r2SCAN+rVV10 predicts that K3TlNp2Te6 (space group C2/m, #12) has a Np 5f electron count per atom (filled states) of 4.0, a centre of gravity of the occupied Np 5f states with respect to the Fermi energy of -0.85 eV, a Te 5s electron count per atom (filled states) of 1.7, a centre of gravity of the occupied Te 5s states with respect to the Fermi energy of -10.15 eV, a Te 5p electron count per atom (filled states) of 4.6 and a centre of gravity of the occupied Te 5p states with respect to the Fermi energy of -1.68 eV.

r2SCAN shifted to the HSE06 gap predicts that RbK(BH4)2 (space group R-3m, #166) has a n(0) of 1.51, an optical permittivity ε_opt of 2.28, a refractive index n (λ = 589 nm) of 1.53, a long-wavelength Δn of 0.003, a 589 nm birefringence of 0.003 and a ν_d of 51.